DFT results

NiCoSi2 (Pmn21), (100) biaxial strain, ε = +2% / PBE / longest distance from Co to its first shell of neighbours: 2.757 Å / strain normal to the (100) plane: -3.389 %